First-principles data

According to HSE06, Mo substituting for Hf (MoHf) in m-HfO<sub>2</sub> (defect charge -1, electron spin 3/2, point symmetry ~C1) has a total spin population on the Hf atoms of 0.06 electrons, a total spin population on the Mo atoms of 2.44 electrons and a total spin population on the O atoms of 0.49 electrons.